Computed values

We ran r2SCAN+rVV10 on the (100) surface of ScRuCoP2 (space group I-4m2) (3.8 Å film) and found that its calculated Eg is 0.0 eV.